First-principles data

diffusion of the pair of substitutional Al and a vacancy on Si sites along the coincidence interface of tetragonal MoSi2(110) with Ti-terminated TiN(111), matched at 4:9 surface cells, rotated by 0.1°, TiN strained by 0.9% and 0.6% by GGA-PBEsol (remark: the same calculation in r2SCAN missed its lab check; an idealized interface) → E_seg relative to the same defect in bulk MoSi2 (negative = bound) -0.75 eV
diffusion of the interstitial N along the (211) twin boundary in C11b MoSi2 by r²SCAN (remark: not checked against measurements) → E_seg relative to the same defect in bulk MoSi2 (negative = bound) -2.37 eV
diffusion of the Si self-interstitial along the coincidence interface of tetragonal MoSi2(110) with Ta-terminated WC-type TaN(0001), 4:9 surface unit cells, twist angle 0.1°, in-plane strain in TaN of 2.8% and 2.5% by RPBE (remark: the same calculation in r2SCAN missed its lab check; an idealized interface) → E_seg relative to the same defect in bulk MoSi2 (negative = bound) -1.90 eV